Computed values

Within BEEF-vdW on rev-vdW-DF2 geometries, an ordered monolayer of the phosphonic acid C12H24F3O3P (R-PO(OH)2 → RPO3H* + H*, R = 12,12,12-trifluorododecyl, H* on a surface anion) on clean (111) facet of Cu<sub>2</sub>O (remark: this kind of calculation missed its lab check; a non-stoichiometric surface may be more stable; at one density or more, includes a rearrangement of the surface; at one density or more, a proton has passed between the heads, so the equation gives their average form) is found to have an energetically most favourable coverage on a per-molecule basis, of 2.15 and 3.23 of 3.23 molecules/nm². Within optB88-vdW on rev-vdW-DF2 geometries, an ordered monolayer of the phosphonic acid C8H19O3P (R-PO(OH)2 → RPO3H* + ½ H2, R = octyl) on (0001) face of bare cobalt (remark: this kind of calculation missed its lab check) is found to have a surface coverage that minimizes the energy per molecule (out of 3.17, 3.81 and 4.76) of 4.76 molecules/nm². An ordered monolayer of the carboxylic acid C7H6O2 (R-COOH → RCOO* + ½ H2, R = phenyl) on clean (100) facet of TiN was studied in optB88-vdW on rev-vdW-DF2 geometries (remark: this kind of calculation missed its lab check), where its surface coverage that minimizes the energy per molecule (out of 3.2, 3.74 and 4.48) equals 4.48 molecules/nm². An ordered monolayer of the amine C12H27N (R-NH2 → RNH2*, R = dodecyl) on bare Ru(0001) was studied in BEEF-vdW on rev-vdW-DF2 geometries (remark: this kind of calculation missed its lab check), where its surface coverage that minimizes the energy per molecule (out of 3.97, 4.54 and 5.29) equals 5.29 molecules/nm².